First-principles data

[r2SCAN] GaAs (gallium monoarsenide) (#216), Te_As at the As core of the perfect 60° dislocation, Burgers vector 1/2⟨110⟩, line along ⟨110⟩, glide plane (111), core structure: glide set, with a 5/7 ring and a single period, one defect per 16.0 Å of line: distance from Te to its nearest atom (in the bulk, charge +1) = 2.68 Å, Löwdin charge of Te (in the bulk, charge +1) = 0.30 e
[r2SCAN] GaSb (F-43m), Te on Sb's site at the Sb core of the 30° Shockley partial, Burgers vector 1/6⟨112⟩, line along ⟨110⟩, glide plane (111), core structure: glide set, with its core atoms paired along the line, one defect per 17.3 Å of line: distance from Te to its nearest atom (at the core, charge -1) = 2.64 Å, Löwdin charge of Te (at the core, charge -1) = 0.13 e, distance of its best site from the core's centre (charge -1) = 1.2 Å, excess Voronoi volume of its best site in the clean core (charge -1) = 8.7 %